Crystal, Symmetry, Theory, Remark, Mean density of states in a window of roughly ±0.2 eV centred on E_F [states/eV per atom]
cubic barium metaplumbate, Pm3̄m, DFT (PBEsol), doubtful, 0.130
A15 Nb₃Pb, Pm3̄n, DFT (PBE), "doubtful: the average over energy may be far from the value at the Fermi level itself, and can even change the other way", 1.392